## silicon (Si) (No. 227), pure shear stress on the (111) plane in the [112̄] direction
HSE06 on r²SCAN geometries results
remark: on a coarse k-mesh that may miss the band edges
energy gap Eg at the strain of maximum r2SCAN stress: 0.00 eV